Relaxed structures from a DFT study of N on O's site near the interface of amorphous SiO2 on amorphous InGaZnO4

They can include metastable forms and reference structures, such as a clean host or a free molecule. Learned potentials proposed many of the starting structures, and made any amorphous part.

A periodic cell (Ga40In40NO299Si70Zn40, charge +5), relaxed in HSE06:
490
Lattice="11 11 0 -11 11 0 0 0 26.3236" pbc="T T T"
O -6.248 10.316 0.002
O 4.741 10.292 0.009
O -4.191 15.547 0.007
Si -1.721 10.068 0.084
Si 9.343 10.166 0.095
O -3.416 9.953 0.197
O 7.692 10.101 0.19
O -1.267 11.532 0.408
O 6.718 12.907 0.403
Zn 0.354 5.807 0.538
O 1.488 7.485 0.493
O -4.313 12.883 0.504
Zn 0.432 16.769 0.532
O 1.59 18.481 0.516
O 9.926 11.598 0.611
Zn -2.178 13.125 0.55
Zn 8.756 13.198 0.638
O -6.401 14.697 0.647
O 4.641 14.745 0.556
O -8.977 10.386 0.666
Ga 6.239 11.173 0.709
O 2.171 13.489 0.722
O 2.063 2.44 0.767
O 2.107 10.439 0.817
Ga -4.765 11.141 0.769
In -5.644 5.785 0.884
In 5.311 5.792 0.873
O -1.571 6.043 0.908
O -1.487 17.106 0.931
O 6.514 7.534 1.064
O -1.01 20.044 1.09
O -1.043 9.043 1.172
O -4.547 7.606 1.293
In -10.114 11.83 1.559
In -2.507 18.626 1.717
Ga 0.788 19.661 1.767
In -2.406 7.576 1.855
Ga 0.877 8.727 1.88
Zn 3 14.852 1.979
Zn 2.818 3.797 2.081
O 0.922 4.712 2.128
O -1.976 14.276 2.092
O 1.043 15.709 2.128
In 1.904 12.002 2.185
O -1.993 3.189 2.251
Zn -5.715 8.79 2.55
O -4.952 10.655 2.539
O 6.013 10.795 2.466
O 4.266 5.449 2.643
O -7.702 8.59 2.658
Zn 4.585 9.406 2.663
O 4.335 16.412 2.674
O 2.682 8.487 2.786
Ga -0.32 14.578 2.772
Ga -0.352 3.573 2.92
O -0.103 7.475 3.046
O -10.143 10.142 2.974
O 0.078 18.48 3.054
O 0.41 1.921 3.236
O 0.688 10.199 3.169
O 0.399 12.971 3.247
O 5.954 13.803 3.177
Zn -3.211 13.58 3.344
O -5.149 13.765 3.262
O 3.478 10.925 3.356
O 3.078 13.501 3.45
O 8.195 8.591 3.494
Zn 7.8 13.449 3.537
Zn 3.648 7.04 3.648
O -2.871 8.45 3.643
O -7.697 11.552 3.745
Ga -5.556 15.496 3.744
O -4.029 16.536 3.741
Zn 0.732 5.893 3.775
Ga -8.465 9.851 3.759
Zn -3.397 10.251 3.827
Zn 7.412 10.311 3.798
Ga 5.535 15.476 3.798
Zn 0.82 16.856 3.829
Zn 3.722 18.024 3.793
O -3.986 5.549 3.982
In 4.997 12.19 4.033
O 2.8 3.542 4.075
Ga 2.226 9.82 4.147
O -2.474 11.917 4.08
In -5.735 11.991 4.11
O 5.132 8.231 4.218
O 8.564 11.806 4.24
O -0.632 15.486 4.411
O -5.754 8.142 4.466
O -0.61 4.473 4.553
Zn 6.838 7.391 4.594
In -0.4 11.594 4.578
In -1.035 19.184 4.684
In -0.372 0.685 4.772
O 2.31 6.266 4.826
In -1.053 8.143 4.767
Ga -8.311 12.958 4.939
O 2.42 17.137 4.876
Zn -4.107 7.314 4.992
Ga 2.495 13.135 5.178
In -2.556 15.999 5.169
O 6.186 10.873 5.264
In -2.599 4.831 5.39
O -8.536 9.058 5.426
O -4.608 10.807 5.366
O 1.628 11.492 5.416
O 4.689 15.468 5.433
O -3.582 14.139 5.475
O -6.154 15.696 5.508
O 7.225 14.085 5.605
O -2.51 17.998 5.612
Ga 2.989 4.777 5.665
O 2.584 8.992 5.711
O -1.126 9.961 5.662
O -0.506 20.848 5.702
O -2.367 6.874 5.85
O -9.51 11.937 5.77
O 4.161 12.747 5.921
Zn 5.128 9.298 5.971
O -6.679 13.037 5.981
O 0.155 17.972 6.012
Zn -5.919 9.319 6.08
O 0.2 7.174 6.169
In -3.019 12.152 6.234
O 1.805 14.538 6.194
Zn -0.168 14.604 6.226
O -0.946 12.799 6.305
Ga 3.105 15.94 6.273
Ga 1.898 18.517 6.338
O -1.066 1.878 6.363
Zn -0.15 3.603 6.435
In 7.829 12.148 6.385
Ga 1.996 7.419 6.511
Ga -5.177 14.404 6.491
O 1.834 3.739 6.667
Ga 5.579 14.474 6.746
O 6.125 7.901 7.015
O -4.772 8.019 7.119
In -9.085 10.395 7.069
O -1.582 15.794 7.121
O -1.635 4.74 7.29
O 3.206 6.175 7.28
O -6.99 10.388 7.327
In 2.021 10.392 7.28
O 3.06 17.43 7.338
Ga -1.068 6.614 7.446
O 8.099 10.41 7.546
Ga -0.901 17.58 7.488
Zn -1.033 9.807 7.579
O 4.246 10.046 7.604
O 6.036 12.799 7.612
O -4.791 12.85 7.577
O -4.502 15.779 7.607
Zn -1.007 20.771 7.591
O -4.511 4.877 7.676
Ga 4.454 11.883 7.689
Zn 5.15 6.375 7.763
Ga -6.504 12.091 7.77
O -3.037 10.685 7.861
O 3.905 14.872 7.89
Ga 7.469 8.697 7.969
O 1.541 19.554 8.004
Ga -3.511 8.846 8.12
O -1.808 8.157 8.249
O 1.763 8.475 8.218
O 2.697 12.187 8.208
O -1.796 19.022 8.194
Zn -0.602 12.609 8.329
Zn -0.758 1.556 8.367
Zn -5.407 6.587 8.38
O -10.641 10.935 8.411
O 0.287 10.862 8.406
Ga -2.959 15.075 8.366
Ga 2.047 3.412 8.475
O 8.365 13.163 8.487
Ga 2.383 13.956 8.501
Ga -3.133 3.986 8.594
O -2.473 13.279 8.562
O 0.234 6.108 8.724
O -7.982 12.853 8.728
O 0.552 14.188 8.741
O 0.434 17.067 8.715
O 0.256 3.161 8.902
Ga -3.846 11.942 9.1
In 2.292 18.008 9.294
In 2.198 6.705 9.363
Ga 6.73 12.445 9.404
O -6.684 7.671 9.501
O -5.758 11.522 9.538
Ga -0.179 15.629 9.646
Ga -0.413 4.701 9.693
O 4.295 7.268 9.695
O 6.826 8.967 9.707
In 4.702 9.453 9.725
O 4.992 11.596 9.689
O -2.026 15.956 9.714
O 2.524 4.629 9.769
Zn 4.768 15.1 9.844
O -2.229 4.964 9.883
O -4.093 8.993 9.85
O 6.529 14.262 9.934
N -5.68 14.617 9.894
In -6.153 9.549 10.04
Zn 0.974 9.496 9.987
O -4.422 14.39 9.982
Zn 0.903 20.702 9.982
O 3.109 13.976 10.28
O -4.831 6.057 10.455
O 3.378 16.566 10.558
O 2.837 10.06 10.749
O -8.105 10.221 10.79
O 10.285 10.507 10.79
O -3.295 11.569 10.819
In -7.82 12.243 10.763
O -6.333 14.073 10.755
In 8.326 9.77 10.939
O -0.59 10.22 10.935
O 7.569 11.712 10.871
In 3.204 12.065 11.036
O 1.42 19.065 11.033
O 1.451 7.845 11.076
In -2.52 9.489 11.111
Ga -3.17 5.872 11.219
Ga -2.719 16.805 11.218
O 0.437 15.924 11.348
O -4.521 16.97 11.295
O -1.33 2.597 11.43
O 0.227 5.05 11.396
Ga -6.316 6.672 11.354
Ga 4.976 6.919 11.394
O -1.189 13.344 11.436
Zn 1.902 4.026 11.484
Zn 2.281 15.236 11.525
O 1.346 1.92 11.741
O -2.126 7.322 11.703
In -3.218 13.471 11.652
O -1.809 18.292 11.694
Ga -0.402 1.064 11.776
In 7.643 13.645 11.79
Ga -0.315 11.803 11.88
O 4.821 8.67 12.007
O 1.345 12.554 12.025
O -6.24 8.486 12.055
In 0.136 6.946 12.416
O 5.671 13.561 12.401
O -2.758 15.391 12.421
In 0.259 17.902 12.362
O -3.349 4.633 12.59
Zn -0.726 14.863 12.639
Zn -0.849 4.012 12.69
In -8.302 8.996 12.711
O 4.367 5.802 12.796
In 2.706 8.937 12.75
O -7.318 12.468 12.801
O 7.684 9.494 12.916
O -4.882 13.76 12.918
Zn -4.826 15.792 12.912
O -3.377 9.461 13.017
O 3.633 12.099 13.113
O 4.581 16.701 13.084
O 2.383 4.219 13.348
O 10.012 11.165 13.348
O -5.072 11.172 13.413
O 2.258 17.909 13.35
O 2.123 6.927 13.499
Ga -5.213 9.17 13.542
Ga 5.812 9.278 13.519
O -1.088 11.084 13.473
Si -5.872 12.576 13.526
O 2.453 15.197 13.46
Zn -2.337 18.931 13.542
O 6.008 11.183 13.641
Si 5.126 12.553 13.583
O -0.436 19.489 13.648
O -0.887 5.653 13.746
Zn -2.497 7.79 13.672
O -0.642 8.421 13.71
O 1.341 10.127 13.75
O -9.554 10.35 13.679
Si 3.067 5.64 13.805
Zn 7.982 11.246 13.844
O -0.584 16.531 13.76
In 1.907 2.154 13.912
Zn -3.082 11.185 13.874
In 5.992 15.22 13.946
Si 3.131 16.634 13.901
In 1.93 13.104 14.006
O 8.238 13.149 14.037
O -0.155 2.771 14.067
Si -0.083 21.003 14.085
Si -0.18 9.891 14.187
O -0.18 13.695 14.165
O 6.551 7.667 14.27
O -4.407 7.672 14.415
O -6.869 9.32 14.49
O 4.12 9.284 14.466
O -2.831 13.006 14.61
O 5.123 13.541 14.828
O -4.524 16.088 14.9
Si -1.5 2.595 14.979
O -6.092 13.091 15.017
Si -1.374 13.532 15.211
Si -1.182 16.489 15.236
Si -1.277 5.509 15.303
O -2.395 17.607 15.273
O 3.535 5.548 15.368
Si -4.05 17.579 15.378
In -4.425 14.132 15.477
O 3.403 16.67 15.489
O -1.898 4.051 15.578
O -4.632 5.269 15.597
O -2.385 6.686 15.576
O -0.588 21.105 15.637
Si -4.047 6.721 15.695
O -1.855 15.044 15.674
O -0.625 10.029 15.755
O 2.117 2.132 15.883
Si 4.109 9.732 16.043
O 2.071 12.987 15.979
Si -6.892 9.782 16.061
O -1.192 1.596 16.2
O 0.044 5.701 16.177
O 5.436 10.63 16.244
O -5.489 10.594 16.273
O -0.026 16.82 16.264
O -8.176 10.663 16.426
O 7.943 10.848 16.4
O -1.024 12.557 16.434
O 2.799 10.521 16.52
O -3.003 10.88 16.62
Si 9.555 11.059 16.619
Si -1.373 11.007 16.788
Si 3.595 5.1 16.929
O 6.523 6.932 16.875
O 4.333 8.445 16.972
O -6.34 14.835 17.031
Si 3.559 16.155 17.029
O -4.434 7.451 17.067
O -6.828 8.559 17.089
Si -8.544 12.117 17.054
O 4.394 14.8 17.094
Si 6.555 11.24 17.216
Si 2.498 12.005 17.156
Si -4.436 11.209 17.301
O 6.341 12.829 17.397
O -4.658 12.887 17.36
O 2.117 4.785 17.495
Si 0.631 5.444 17.643
O 2.06 15.962 17.627
Si 0.566 16.556 17.729
Si 5.256 7.421 17.783
Si -5.822 7.579 17.888
Si 4.985 13.571 17.935
O 4.293 6.139 17.95
O 3.828 12.447 17.978
O -7.249 12.544 17.977
Si -6.054 13.582 18.025
O 4.364 17.201 17.973
O 9.96 10.778 18.142
O -9.754 12.032 18.106
O 0.712 6.916 18.297
O -0.966 10.696 18.299
O 1.339 11.91 18.28
O 0.581 18.032 18.382
O -0.359 4.512 18.517
O -0.422 15.557 18.539
O 6.547 10.537 18.672
O -4.626 10.706 18.803
Si -0.048 0.735 19.004
O 5.871 8.053 19.145
Si 0.007 11.703 19.139
O -0.925 2.058 19.32
O -5.32 8.193 19.306
O -0.875 13.051 19.325
O 5.369 14.124 19.415
O -5.63 14.082 19.483
O 2.681 8.044 19.616
Si 1.231 7.347 19.746
O 2.607 19.174 19.686
Si -0.654 3.565 19.795
Si 5.938 9.563 19.802
Si -0.661 14.571 19.8
Si 1.181 18.413 19.813
Si -5.172 9.682 19.943
O 4.408 9.898 20.219
O 3.129 3.982 20.437
O -6.67 10.037 20.439
O -10.586 11.029 20.362
O 3.099 14.97 20.416
O 0.25 8.405 20.469
O 1.376 6.013 20.638
O 0.347 11.053 20.564
O 1.402 17.045 20.623
O 0.179 19.405 20.597
O 0.658 3.496 20.721
O -1.877 4.133 20.723
O 0.636 14.542 20.735
Si -6.306 14.836 20.746
Si 4.682 14.866 20.654
O -1.92 15.091 20.704
Si 3.403 8.809 20.846
O 5.273 5.335 20.919
O 5.185 16.398 20.855
Si -7.669 8.879 20.958
Si 1.786 4.543 21.121
Si 1.788 15.569 21.112
O 6.745 9.72 21.191
O -4.233 9.806 21.23
Si 0.634 20.777 21.337
Si 0.686 9.698 21.358
O 4.139 7.675 21.75
O 2.267 9.572 21.7
O -6.938 7.707 21.814
O -8.823 9.616 21.811
O 4.952 14.05 22.02
Si -6.009 6.416 22.088
Si 5.054 6.404 22.113
O -6.067 13.983 22.088
Si -2.199 3.95 22.296
Si -2.183 15.002 22.296
O -4.523 6.932 22.411
O 6.527 6.936 22.453
O 7.526 14.006 22.528
O -3.512 14.154 22.604
O 1.963 4.631 22.714
Si 6.713 10.362 22.699
O 1.942 15.684 22.705
O -0.223 20.99 22.661
O -0.095 9.696 22.754
Si -4.169 10.385 22.756
O 6.007 11.817 22.763
O -2.094 7.988 22.867
O -4.826 11.855 22.873
O -2.074 19.112 22.932
O -0.87 3.392 23.021
O -2.579 10.582 23.037
Si 6.082 13.407 22.957
O -0.864 14.405 23.004
O -2.377 16.466 23.037
O -2.509 5.371 23.117
O 8.268 10.66 23.063
Si -4.89 13.44 23.052
Si -3.182 6.88 23.25
Si -3.097 17.918 23.255
O 4.374 5.591 23.375
Si -1.525 9.424 23.399
Si 9.422 9.597 23.382
O 4.37 16.577 23.357
O -4.845 9.387 23.802
O 6.061 9.379 23.787
Si 2.917 5.076 23.914
Si 2.925 16.049 23.905
O 5.771 13.823 24.503
Si -0.44 3.409 24.58
O -5.258 13.82 24.588
Si -0.454 14.432 24.568
O 2.286 6.371 24.67
O 2.337 17.329 24.734
O 0.748 2.347 24.846
O 0.717 13.358 24.84
O 2.966 14.694 24.806
O 2.957 3.757 24.88
O -3.494 6.946 24.86
O -3.42 17.942 24.857
O -8.118 9.074 25.023
O -1.34 9.388 24.996
O -1.234 20.686 24.957
O -0.15 4.912 25.15
O 2.785 9.095 25.065
O 2.965 11.919 25.111
O -7.994 11.961 25.13
O -0.139 15.919 25.167
O -1.9 14.17 25.307
O -1.855 3.108 25.353
Si 2.232 13.367 25.426
Si 2.261 2.397 25.457
In -2.334 5.234 25.534
In 6.062 8.446 25.547
In -4.874 8.489 25.59
In -2.344 16.233 25.629
Si 2.675 7.581 25.671
Si 2.769 18.576 25.669
Si -7.839 10.481 25.839
Si 3.122 10.479 25.875
O -6.67 7.255 26.105
O 4.23 7.258 26.13
Si 5.927 14.209 26.058
Si -5.101 14.181 26.153
O -4.155 4.564 26.272

A periodic cell (Ga40In40NO299Si70Zn40, charge +4, net moment 1 μB), relaxed in HSE06:
490
Lattice="11 11 0 -11 11 0 0 0 26.3236" pbc="T T T"
O -6.251 10.311 0.011
Si -1.722 10.071 0.079
Si 9.369 10.155 0.103
O -3.417 9.954 0.19
O 7.716 10.098 0.195
O -1.273 11.538 0.388
O 6.732 12.907 0.378
Zn 0.357 5.822 0.549
O 1.5 7.492 0.475
O -4.315 12.874 0.483
O 4.655 14.749 0.54
Zn 0.438 16.758 0.549
O 1.607 18.464 0.514
O 9.951 11.593 0.602
Zn -2.188 13.127 0.588
Zn 8.769 13.183 0.609
O -6.399 14.691 0.632
O -8.983 10.371 0.673
Ga 6.263 11.175 0.701
O 2.197 13.49 0.71
O 2.066 2.434 0.765
O 2.131 10.45 0.785
Ga -4.763 11.138 0.779
In -5.628 5.784 0.883
In 5.335 5.786 0.865
O -1.57 6.06 0.916
O -1.482 17.086 0.934
O 6.543 7.524 1.06
O -0.973 20.04 1.095
O -1.04 9.049 1.165
O -4.537 7.61 1.297
In -10.101 11.827 1.58
In -2.473 18.625 1.717
Ga 0.849 19.66 1.784
In -2.391 7.595 1.884
Ga 0.9 8.732 1.871
Zn 2.991 14.86 1.979
Zn 2.839 3.793 2.071
O 0.926 4.705 2.119
O 1.037 15.697 2.139
O -1.99 3.165 2.223
In 1.913 12.003 2.172
O -1.991 14.223 2.158
Zn -5.741 8.798 2.539
O -4.952 10.649 2.542
O 6.043 10.8 2.454
O 4.316 5.431 2.639
Zn 4.613 9.408 2.645
O -7.755 8.597 2.657
O 4.327 16.41 2.657
O 2.714 8.49 2.754
Ga -0.328 14.57 2.808
Ga -0.359 3.569 2.896
O -0.086 7.475 3.026
O -10.144 10.152 2.999
O 0.74 10.222 3.115
O 0.099 18.481 3.053
O 0.407 12.961 3.239
O 5.966 13.813 3.16
O 0.417 1.927 3.253
O 3.513 10.933 3.31
O -5.114 13.739 3.265
O 3.096 13.515 3.444
O 8.212 8.587 3.486
Zn 7.811 13.446 3.533
Zn -3.168 13.523 3.468
Zn 3.684 7.041 3.604
O -2.831 8.468 3.686
O -7.711 11.569 3.709
Ga -5.509 15.472 3.746
Zn 0.729 5.884 3.775
Ga -8.467 9.868 3.79
Zn 7.413 10.297 3.804
Ga 5.531 15.481 3.788
O -3.992 16.512 3.791
Zn 3.714 18.018 3.774
Zn -3.46 10.235 3.908
Zn 0.807 16.848 3.854
O 2.822 3.534 4.05
O -3.991 5.558 3.971
In 5.011 12.196 4.016
Ga 2.259 9.836 4.122
In -5.749 11.993 4.126
O 5.165 8.225 4.187
O -2.449 11.838 4.225
O 8.566 11.796 4.237
O -5.764 8.125 4.426
O -0.633 15.497 4.427
O -0.66 4.476 4.513
Zn 6.857 7.377 4.581
In -0.347 11.575 4.597
In -1.031 19.17 4.685
In -0.369 0.659 4.771
O 2.349 6.255 4.76
In -1.011 8.101 4.786
Ga -8.333 12.957 4.917
O 2.419 17.158 4.876
Zn -4.116 7.319 5.006
Ga 2.535 13.172 5.181
O 6.17 10.861 5.256
In -2.552 15.99 5.275
In -2.651 4.841 5.417
O -4.702 10.767 5.382
O 1.735 11.5 5.373
O 4.702 15.503 5.427
O -8.45 9.092 5.469
O -3.579 14.108 5.496
O -6.139 15.654 5.506
Ga 3.006 4.779 5.636
O 7.221 14.062 5.591
O -2.513 18.018 5.63
O 2.659 8.975 5.66
O -0.609 9.838 5.709
O -0.491 20.831 5.699
O -9.495 11.905 5.771
O -2.36 6.871 5.856
O 4.224 12.817 5.916
Zn 5.096 9.273 5.96
O -6.717 13.007 5.989
O 0.167 17.994 6.022
O 0.237 6.985 6.112
Zn -5.949 9.295 6.078
O 1.836 14.562 6.202
Zn -0.203 3.606 6.318
O -0.808 12.79 6.288
Zn -0.152 14.632 6.282
Ga 3.12 15.97 6.271
Ga 1.906 18.542 6.345
O -1.063 1.862 6.357
Ga 2.012 7.406 6.431
In 7.819 12.126 6.38
In -2.941 12.198 6.388
Ga -5.168 14.381 6.516
O 1.779 3.723 6.563
Ga 5.557 14.443 6.726
O 6.106 7.891 7.018
O -4.765 7.972 7.062
In -9.053 10.416 7.127
O 3.222 6.162 7.22
In 1.997 10.389 7.223
O -1.542 15.806 7.15
O -1.62 4.714 7.289
O 3.07 17.451 7.336
Ga -1.023 6.568 7.45
O -6.943 10.314 7.49
O 8.109 10.389 7.522
Ga -0.903 17.565 7.496
O -4.486 4.854 7.638
Zn -0.994 9.774 7.608
O 4.231 10.045 7.605
O -4.832 12.807 7.583
O 6.047 12.774 7.627
O -4.53 15.746 7.648
Zn -0.992 20.738 7.586
Zn 5.166 6.317 7.704
O -2.856 10.545 7.665
Ga 4.454 11.877 7.687
Ga -6.531 12.08 7.765
O 3.927 14.887 7.894
Ga 7.469 8.681 7.955
Ga -3.469 8.833 8.02
O 1.544 19.566 8.005
O 1.718 8.459 8.094
O 2.697 12.205 8.153
O -1.796 19.015 8.207
Ga 1.951 3.255 8.316
O -1.775 8.076 8.263
Zn -0.558 12.588 8.325
Zn -0.787 1.53 8.359
Zn -5.38 6.591 8.372
O -10.657 10.931 8.412
O -2.437 13.207 8.363
O 0.341 10.846 8.461
O 8.364 13.153 8.493
Ga 2.391 13.969 8.484
Ga -3.134 3.971 8.589
O -8.072 12.764 8.643
O 0.299 6.019 8.724
Ga -3.138 14.971 8.655
O 0.451 17.078 8.72
O 0.565 14.195 8.751
O 0.257 3.106 8.959
In 2.169 6.816 9.307
Ga -4.047 12.384 9.335
In 2.285 18.015 9.296
Ga 6.721 12.444 9.42
O -6.69 7.674 9.488
O 2.614 4.589 9.552
Ga -0.192 15.639 9.633
Ga -0.41 4.657 9.716
O 4.23 7.289 9.711
O -4.137 9.019 9.729
O 6.814 8.976 9.691
In 4.697 9.459 9.724
O -5.881 11.647 9.662
O 4.978 11.6 9.701
O -2.022 16.004 9.739
Zn 4.766 15.111 9.839
N 3.94 4.208 9.903
O -2.215 4.939 9.888
In -6.196 9.594 9.904
O 6.53 14.269 9.932
Zn 0.949 9.59 10.018
O -4.193 14.148 9.989
Zn 0.913 20.741 10.006
O 3.108 13.981 10.272
O -4.823 6.076 10.423
O 3.389 16.575 10.549
O 2.824 10.069 10.753
O -8.14 10.248 10.764
O 10.27 10.51 10.797
O -3.308 11.596 10.848
In -7.744 12.271 10.775
In 8.32 9.756 10.93
O 7.573 11.718 10.883
O -7.207 14.429 10.935
O 1.402 7.879 11.028
In -2.589 9.567 10.993
O -0.631 10.252 10.954
In 3.199 12.076 11.039
O 1.415 19.083 11.034
Ga -3.169 5.879 11.201
Ga -6.312 6.715 11.316
O 0.441 15.952 11.337
Ga -2.735 16.82 11.256
O -4.541 16.991 11.304
O -1.322 2.611 11.445
O 0.342 5.011 11.373
Ga 4.94 6.912 11.393
O -1.178 13.391 11.437
Zn 2.277 15.255 11.506
Zn 1.887 3.867 11.61
O -2.106 7.315 11.663
In -3.205 13.563 11.703
O -1.822 18.324 11.7
Ga -0.413 1.056 11.791
O 1.327 1.862 11.799
In 7.648 13.667 11.793
Ga -0.34 11.836 11.881
O -6.253 8.52 12.019
O 4.801 8.672 12.006
O 1.339 12.552 12.025
In 0.11 6.959 12.374
O 5.668 13.561 12.388
In 0.253 17.926 12.359
O -2.748 15.461 12.516
O -3.383 4.654 12.577
Zn -0.711 14.905 12.637
Zn -0.772 3.989 12.701
In -8.302 9.032 12.682
O 4.306 5.808 12.796
In 2.695 8.943 12.753
O -4.975 13.762 12.847
Zn -4.927 15.759 12.847
O -3.402 9.465 12.917
O 7.663 9.498 12.905
O -7.346 12.389 12.871
O 3.628 12.111 13.115
O 4.578 16.735 13.063
O 2.253 17.937 13.344
O -5.062 11.184 13.448
O 9.99 11.157 13.36
O 2.461 15.217 13.443
O 2.324 4.217 13.481
O 2.085 6.942 13.478
Ga -5.225 9.197 13.498
Ga 5.796 9.285 13.512
O -1.089 11.108 13.486
Si -5.888 12.577 13.544
Zn -2.352 18.944 13.546
Zn -2.517 7.833 13.6
O 5.995 11.19 13.649
Si 5.122 12.566 13.578
O -0.864 5.635 13.71
O -0.656 8.426 13.696
O 1.331 10.127 13.749
O -9.567 10.363 13.698
O -0.449 19.494 13.671
Si 3.02 5.652 13.831
Zn -3.081 11.203 13.757
Zn 7.969 11.254 13.811
O -0.55 16.554 13.775
In 5.966 15.248 13.921
Si 3.129 16.662 13.88
In 1.895 2.072 13.963
In 1.929 13.129 13.995
O 8.226 13.154 14.036
O -0.159 2.741 14.094
Si -0.094 21.007 14.102
Si -0.192 9.893 14.179
O -0.172 13.72 14.159
O 6.528 7.686 14.273
O -4.402 7.721 14.398
O -6.876 9.344 14.474
O 4.105 9.294 14.467
O -2.833 13.026 14.551
O 5.118 13.564 14.816
O -4.569 16.096 14.87
Si -1.519 2.597 14.986
O -6.069 13.115 15.033
Si -1.382 13.537 15.18
Si -1.198 16.496 15.227
O -2.422 17.602 15.249
Si -1.277 5.521 15.267
O 3.523 5.628 15.392
Si -4.08 17.575 15.356
O -2.383 6.7 15.52
In -4.398 14.156 15.458
O 3.403 16.686 15.471
O -1.903 4.068 15.559
O -4.642 5.303 15.565
Si -4.041 6.748 15.659
O -1.872 15.046 15.658
O -0.586 21.123 15.657
O -0.632 10.025 15.75
O 2.099 2.12 15.933
Si 4.099 9.736 16.044
Si -6.891 9.786 16.047
O 2.073 12.994 15.969
O -1.23 1.611 16.224
O 0.03 5.723 16.163
O 5.424 10.637 16.247
O -5.502 10.61 16.283
O -0.067 16.832 16.282
O -8.178 10.653 16.445
O 7.933 10.836 16.417
O -1.042 12.563 16.407
O 2.791 10.525 16.526
O -3.01 10.89 16.623
Si 9.541 11.067 16.633
Si -1.383 11.013 16.772
Si 3.583 5.128 16.934
O 6.509 6.919 16.863
O -4.413 7.46 17.049
O 4.329 8.45 16.974
O -6.37 14.851 17.028
Si 3.56 16.172 17.009
O -6.818 8.548 17.058
Si 2.497 12.016 17.147
Si -8.539 12.101 17.09
O 4.386 14.81 17.077
Si 6.545 11.246 17.215
Si -4.44 11.229 17.295
O 6.338 12.839 17.379
O -4.654 12.91 17.35
O 2.102 4.808 17.494
Si 0.615 5.461 17.629
O 2.059 15.985 17.608
Si 0.56 16.566 17.727
Si 5.255 7.424 17.779
Si -5.805 7.583 17.863
Si 4.984 13.584 17.915
O 4.286 6.15 17.972
O -7.235 12.541 17.992
O 3.828 12.459 17.968
Si -6.055 13.598 18.01
O 4.378 17.205 17.957
O 9.952 10.784 18.155
O -9.736 12.003 18.157
O 0.693 6.928 18.295
O -0.963 10.708 18.282
O 1.339 11.932 18.274
O 0.577 18.04 18.385
O -0.37 4.521 18.501
O -0.412 15.561 18.55
O 6.53 10.56 18.68
O -4.62 10.729 18.802
Si -0.055 0.732 19.024
O 5.88 8.064 19.135
Si 0.007 11.709 19.127
O -0.922 2.065 19.319
O -5.311 8.206 19.282
O -0.877 13.056 19.325
O 5.377 14.137 19.392
O -5.621 14.101 19.466
O 2.674 8.05 19.616
Si 1.222 7.353 19.742
O 2.613 19.176 19.678
Si -0.649 3.576 19.783
Si 5.937 9.569 19.801
Si -0.656 14.572 19.805
Si 1.19 18.412 19.811
Si -5.164 9.69 19.927
O 4.407 9.894 20.227
O 3.138 4 20.427
O -6.664 10.042 20.422
O -10.625 11.029 20.395
O 3.108 14.96 20.412
O 0.243 8.41 20.47
O 1.371 6.02 20.634
O 0.353 11.055 20.551
Si 4.694 14.869 20.639
O 1.418 17.039 20.611
O 0.192 19.398 20.608
O 0.669 3.503 20.702
O -1.865 4.148 20.716
O 0.643 14.537 20.738
Si -6.296 14.845 20.732
O -1.911 15.09 20.714
Si 3.399 8.806 20.848
O 5.189 16.403 20.84
O 5.286 5.342 20.914
Si -7.658 8.884 20.945
Si 1.792 4.551 21.112
Si 1.799 15.564 21.105
O 6.752 9.72 21.187
O -4.233 9.8 21.223
Si 0.642 20.771 21.349
Si 0.685 9.705 21.353
O 4.138 7.67 21.749
O 2.264 9.571 21.701
O -6.927 7.712 21.801
O -8.808 9.626 21.798
O 4.978 14.048 21.999
Si -6 6.42 22.075
Si 5.06 6.403 22.111
O -6.06 13.985 22.07
Si -2.183 3.96 22.29
Si -2.177 14.991 22.305
O -4.513 6.931 22.398
O 6.532 6.937 22.454
O 7.55 14.006 22.517
O -3.505 14.14 22.604
O 1.97 4.634 22.705
O -0.099 9.712 22.748
Si -4.174 10.38 22.748
Si 6.735 10.361 22.695
O 1.951 15.685 22.697
O -0.192 20.96 22.691
O 6.034 11.818 22.761
O -2.089 7.994 22.858
O -4.837 11.848 22.857
Si 6.104 13.411 22.946
O -2.065 19.1 22.926
O -0.849 3.409 23.012
O -2.585 10.585 23.03
O 8.296 10.651 23.047
Si -4.892 13.434 23.04
O -0.862 14.394 23.019
O -2.379 16.455 23.044
O -2.498 5.378 23.108
Si -3.174 6.883 23.243
O 4.381 16.576 23.34
Si -3.092 17.912 23.256
O 4.384 5.581 23.369
Si -1.527 9.431 23.394
Si 9.436 9.58 23.387
O -4.845 9.382 23.798
O 6.09 9.378 23.786
Si 2.925 5.07 23.909
Si 2.938 16.049 23.895
O 5.789 13.838 24.486
Si -0.432 3.421 24.574
O -5.265 13.815 24.573
Si -0.44 14.423 24.582
O 2.304 6.369 24.664
O 2.353 17.329 24.719
O 0.75 2.352 24.841
O 0.739 13.353 24.834
O 2.985 14.692 24.79
O 2.958 3.748 24.871
O -3.487 6.949 24.851
O -3.41 17.939 24.857
O -8.116 9.068 25.025
O 2.817 9.092 25.046
O -1.343 9.389 24.989
O -1.232 20.662 24.962
O -8.002 11.949 25.134
O 2.997 11.924 25.088
O -0.143 4.921 25.154
O -0.123 15.915 25.169
O -1.85 3.116 25.335
O -1.878 14.164 25.336
Si 2.256 13.365 25.416
Si 2.26 2.392 25.456
In -2.321 5.247 25.542
In 6.082 8.45 25.553
In -4.861 8.491 25.592
In -2.332 16.227 25.625
Si 2.695 7.582 25.663
Si 2.78 18.567 25.666
Si -7.841 10.471 25.847
Si 3.149 10.482 25.854
Si 5.942 14.214 26.045
O -6.657 7.252 26.1
O 4.247 7.254 26.128
Si -5.101 14.171 26.14
O -4.14 4.568 26.265
O 4.77 10.29 26.314
O -4.186 15.535 26.309
